With BLYP, we obtain for ordered Hf0.75Zr0.25O2 [Amm2, orthorhombic] (+1% uniaxial deformation along [001]) an energy difference ΔE with respect to the unstrained lattice of 0.762 meV atom⁻¹ and a uniaxial normal stress (compression negative) of 2.057 GPa.
With MACE-MPA-0+D3(BJ) (machine-learned potential), we obtain for the scandium indium aluminum nitride Sc2InAlN4 [P2/m, monoclinic] ((001) biaxial strain, ε = -1%) an energy difference ΔE with respect to the unstrained lattice of 3.516 meV atom⁻¹ and a half-trace of the in-plane stress tensor (compression negative) of -5.340 GPa.
Calculations on ordered Ga0.2Al0.8P [Imm2, orthorhombic] (+0.5% uniaxial deformation along [010]) with GFN1-xTB (tight binding) yield an energy difference ΔE with respect to the unstrained lattice of 0.170 meV atom⁻¹ and a uniaxial normal stress (compression negative) of 0.495 GPa.
With PET-OMat-S (machine-learned potential), we obtain for intermetallic Li2Ag4ZnPb [R-3m, rhombohedral] ((0001) biaxial strain, ε = -3.6%) an energy difference ΔE with respect to the unstrained lattice of 15.58 meV atom⁻¹ and a half-trace of the in-plane stress tensor (compression negative) of -3.861 GPa.
Calculations on ordered W0.5Mo0.5N [P-3m1, trigonal] ((0001) biaxial strain, ε = +3%) with PET-OMat-S (machine-learned potential) yield an energy difference ΔE with respect to the unstrained lattice of 34.41 meV atom⁻¹ and a half-trace of the in-plane stress tensor (compression negative) of 16.84 GPa.
With SCAN, we obtain for rocksalt yttrium nitride ((001) biaxial strain, ε = -0.8%) an energy difference ΔE with respect to the unstrained lattice of 1.715 meV atom⁻¹ and a half-trace of the in-plane stress tensor (compression negative) of -3.227 GPa.
Calculations on clinopyroxene calcium magnesium metasilicate ([010] axis strained by +1.5%, remaining dimensions unchanged) with PET-OMat-S (machine-learned potential) yield an energy difference ΔE with respect to the unstrained lattice of 1.236 meV atom⁻¹ and a uniaxial normal stress (compression negative) of 2.288 GPa.
With DFT-PBEsol, we obtain for the gallium aluminum oxide GaAlO3 [Cm, monoclinic] (+2% uniaxial deformation along [001]) an energy difference ΔE with respect to the unstrained lattice of 2.885 meV atom⁻¹ and a uniaxial normal stress (compression negative) of 4.744 GPa.
With PET-OMat-S+D3(BJ) (machine-learned potential), we obtain for ordered WS1.75Se0.25 [P3m1, trigonal] (+2.4% uniaxial deformation along [1-100]) an energy difference ΔE with respect to the unstrained lattice of 6.685 meV atom⁻¹ and a uniaxial normal stress (compression negative) of 4.941 GPa.
With SevenNet-0 (machine-learned potential), we obtain for C15 HfV2 [Fd-3m, cubic] ((001) biaxial strain, ε = +1%) an energy difference ΔE with respect to the unstrained lattice of 0.841 meV atom⁻¹ and a half-trace of the in-plane stress tensor (compression negative) of 0.830 GPa.
With PET-MAD-S 1.6 (machine-learned potential), we obtain for K2NiF4-type Sr2MoO4 (-1.2% uniaxial deformation along [110]) an energy difference ΔE with respect to the unstrained lattice of 0.814 meV atom⁻¹ and a uniaxial normal stress (compression negative) of -1.638 GPa.
With PET-OMat-S (machine-learned potential), we obtain for InAlPSb [R3m, rhombohedral] ((0001) biaxial strain, ε = +2.4%) an energy difference ΔE with respect to the unstrained lattice of 8.471 meV atom⁻¹ and a half-trace of the in-plane stress tensor (compression negative) of 2.018 GPa.
With Stillinger-Weber (force field), we obtain for ordered Zn0.25Cd0.75S [Cm, monoclinic] (+3% uniaxial deformation along [001]) an energy difference ΔE with respect to the unstrained lattice of 6.553 meV atom⁻¹ and a uniaxial normal stress (compression negative) of 2.994 GPa.
With DFT-PBE, we obtain for the strontium gold arsenide SrAuAs [P63/mmc, hexagonal] ((10-10) biaxial strain, ε = +1.5%) an energy difference ΔE with respect to the unstrained lattice of 3.420 meV atom⁻¹ and a half-trace of the in-plane stress tensor (compression negative) of 1.446 GPa.
With GFN1-xTB (tight binding), we obtain for the cobalt nickel silicide CoNiSi4 [R-3m, rhombohedral] (-0.75% uniaxial deformation along [0001]) an energy difference ΔE with respect to the unstrained lattice of 0.297 meV atom⁻¹ and a uniaxial normal stress (compression negative) of -0.965 GPa.
With DFT-PBEsol, we obtain for ZnSiO3 [R32] (+1% biaxial strain in the (0001) plane) an energy difference ΔE with respect to the unstrained lattice of 2.599 meV atom⁻¹ and a half-trace of the in-plane stress tensor (compression negative) of 5.030 GPa.
Calculations on the lanthanum iron aluminum oxide La3FeAl2O9 [P4/mmm, tetragonal] (-2% uniaxial deformation along [001]) with PET-OMat-S (machine-learned potential) yield an energy difference ΔE with respect to the unstrained lattice of 3.805 meV atom⁻¹ and a uniaxial normal stress (compression negative) of -5.486 GPa.
With DFT-PBEsol, we obtain for Ge2Bi2Te5 [Cm, monoclinic] (+0.75% uniaxial deformation along [100]) an energy difference ΔE with respect to the unstrained lattice of 0.259 meV atom⁻¹ and a uniaxial normal stress (compression negative) of 0.415 GPa.
With DFT-PBEsol, we obtain for the hafnium zirconium titanium nitride Hf2ZrTiN4 [P2/m, monoclinic] (under biaxial strain of +2% in the (100) plane, other dimensions fixed) (remark: doubtful) an energy difference ΔE with respect to the unstrained lattice of 16.79 meV atom⁻¹.
With PET-OMat-S (machine-learned potential), we obtain for the potassium scandium tin oxide KScSn2O6 [Pmm2, orthorhombic] ((010) biaxial strain, ε = +1.5%) an energy difference ΔE with respect to the unstrained lattice of 3.699 meV atom⁻¹ and a half-trace of the in-plane stress tensor (compression negative) of 2.730 GPa.
With DFT-PBEsol, we obtain for baddeleyite-type titanium dioxide [P21/c, monoclinic] ((100) biaxial strain, ε = +3%) an energy difference ΔE with respect to the unstrained lattice of 18.51 meV atom⁻¹.
Calculations on B2 ruthenium aluminide ((111) biaxial strain, ε = -0.5%) with PET-MAD-S 1.6 (machine-learned potential) yield an energy difference ΔE with respect to the unstrained lattice of 0.863 meV atom⁻¹ and a half-trace of the in-plane stress tensor (compression negative) of -2.087 GPa.
With DFT-PBE, we obtain for In3PAs2 [P3m1, trigonal] (+2% uniaxial deformation along [0001]) an energy difference ΔE with respect to the unstrained lattice of 3.091 meV atom⁻¹ and a uniaxial normal stress (compression negative) of 1.739 GPa.
Calculations on intermetallic Mn4Ni3Pd [Im-3m, cubic] (under biaxial strain of +3% in the (111) plane, other dimensions fixed) with SevenNet-0 (machine-learned potential) yield an energy difference ΔE with respect to the unstrained lattice of 24.57 meV atom⁻¹ and a half-trace of the in-plane stress tensor (compression negative) of 9.097 GPa.